First-principles data

With r2SCAN+U, we obtain for MnV2O7 [Pa-3] a ρ of 3.09 g/cm^3 and an energy above the convex hull of competing phases of 35 meV per atom. With r²SCAN, we obtain for MnTa3O6 [C2/m] a modulus of elasticity in shear of 99 GPa and an elastic modulus of 258 GPa.